Calculated properties

Task: estimate the r²SCAN+rVV10 result for a ferroelectric Pca2_1 Hf0.5Zr0.5O2(001) film sandwiched between V(110) electrodes under short-circuit conditions (8 cation planes thick, ordered alloy, bcc V strained to fit the film, abrupt single-domain model, polarization counted from cubic fluorite, polarized from bottom to top, with one O moved from the film's outermost layer into the electrode at the bottom interface, one per 79 Å², neutral cell, planes counted from the interface that the polarization points away from) (remark: not checked against measurements).
Answer: band shift due to the defect at cation plane 7, relative to EF -0.01 eV and band shift due to the defect at cation plane 8, relative to EF -0.01 eV